A surface Ru atom (bonded to 2 H and 9 Ru, and to 2 C of the adsorbate; 0.3 Å above the adsorbate-free surface's top heavy atom) beside intact adsorbed 3-hexyne on Ru(0001) with one fcc-bound H atom per top-layer Ru atom (adsorbed at an areal density of 0.99/nm²) was studied in RPBE ΔSCF on r²SCAN+rVV10 geometries (remark: its lab check passed, but had no case like this; at best metastable, as a reacted form is lower; a bond of the surface opens), where its Ru 3d5/2 binding energy (referenced to the Fermi level, calibrated to one measured line) equals 279.99 eV and its E<sub>B</sub>(Ru 3d5/2) − E<sub>B</sub>(substrate Ru 3d5/2) equals -0.01 eV.